r²SCAN+rVV10 gives one He atom on free-standing monolayer 1H-MoS2 with O in place of one S of the upper face (at the transition state for passing through) a height above the mid-plane of the sheet of -0.55 Å, a lateral dist. to defect center of 1.70 Å, a partial charge on He (Bader) of -0.09 e, a shortest distance between the guest He and the Mo atoms of the sheet of 1.80 Å, a pore widening, taken as the average in-plane shift of the nearest atoms away from the guest of 0.14 Å and a maximum atomic displacement in the sheet of 0.22 Å.